Computed values

Within r2SCAN+SOC, the LaB5C(110) surface (space group P4mm) (14.7 Å film) is found to have a work function Φ of 4.50 eV. Within PBEsol, the aluminum diboride(10-11) surface (space group P6/mmm) (12.2 Å film) is found to have a work function Φ of 4.58 eV. The (10-10) surface of Ta2VC3 (space group P-3m1) (10.8 Å film) was studied in revPBE, where its work function Φ equals 3.78 eV. Within LDA, the platinum digermanide(010) surface (space group Pnnm) (12.4 Å film) is found to have a work function Φ of 4.83 eV. Within r2SCAN+rVV10, the copper(001) surface (space group Fm-3m) (14.3 Å film) is found to have a work function Φ of 4.64 eV. Experimentally, it has a work function of 4.59 eV (fcc, single crystal, (001) face). Within PBE, the (010) surface of TaMo4 (space group Fmmm) (6.8 Å film) is found to have a work function Φ of 4.71 eV. The (001) surface of Ti2VC3 (space group Immm) (9.0 Å film) was studied in r²SCAN, where its work function Φ equals 3.55 eV. Within r²SCAN, the Fe4B3(001) surface (space group C2/c) (7.5 Å film) (remark: doubtful) is found to have a work function Φ of 4.51 eV. the epsilon-FeSi-type nickel monosilicide(001) surface (8.9 Å film) was studied in r²SCAN, where its work function Φ equals 4.80 eV. As measured, NiSi (Pnma) has a work function of 4.82 eV. Within PBEsol, the (010) surface of Ga (space group Cmce) (7.6 Å film) is found to have a work function Φ of 4.32 eV. Measurements on Ga (Cmce) find a work function of 4 eV. the Al2AsSb(010) surface (space group Cm) (7.9 Å film) was studied in LDA, where its work function Φ equals 4.53 eV. The neutral point defect V_Bi in a sheet of BiSbSe3 (35-atom cell) was studied in LDA (remark: doubtful), where its work function Φ equals 5.61 eV. the InAg3(100) surface (space group I4/mmm) (4.2 Å film) was studied in PBE+D4, where its work function Φ equals 4.15 eV. the osmium diantimonide(100) surface (space group Pnnm) (6.0 Å film) was studied in PBEsol, where its work function Φ equals 4.57 eV. Within PBEsol+D3(BJ), the (100) surface of Cu3Al (space group Pmmn) (8.5 Å film) is found to have a work function Φ of 4.86 eV. A sheet of vulcanite CuTe (space group Pmmn) (1 layer) was studied in rVV10 (remark: doubtful), where its work function Φ equals 4.70 eV.